Calculated properties

(110)-oriented Y12Ni6Cd surface (Im-3, No. 204) by r2SCAN (remark: on (110), C next to Y, H to Ni and Y) → barrier to splitting adsorbed CH4 in r2SCAN 0.79 eV, barrier to splitting gaseous CH4 in r2SCAN 0.595 eV, energy of CH4's fragments side by side in r2SCAN -1.18 eV, transition-state energy for splitting CH4 in r2SCAN 0.60 eV
(20-1)-oriented Sr3Zn3Ga surface (C2/m, No. 12) by r2SCAN (remark: on (20−1), C next to Sr, H to Sr and Zn) → barrier to splitting adsorbed CH4 in r2SCAN 1.31 eV, barrier to splitting gaseous CH4 in r2SCAN 1.189 eV, energy of CH4's fragments side by side in r2SCAN -0.02 eV, transition-state energy for splitting CH4 in r2SCAN 1.19 eV
(010)-oriented NiFeS4 surface (P21/c, No. 14) by r2SCAN (remark: on (010), C next to Fe, H to S) → barrier to splitting adsorbed CH4 in r2SCAN 2.15 eV, barrier to splitting gaseous CH4 in r2SCAN 2.062 eV, energy of CH4's fragments side by side in r2SCAN 1.34 eV, transition-state energy for splitting CH4 in r2SCAN 2.06 eV
(001)-oriented La2InO2 surface (I4/mmm, No. 139) by r2SCAN (remark: on (001), C next to La, H to In and La) → barrier to splitting adsorbed CH4 in r2SCAN 1.10 eV, barrier to splitting gaseous CH4 in r2SCAN 0.862 eV, transition-state energy for splitting CH4 in r2SCAN 0.86 eV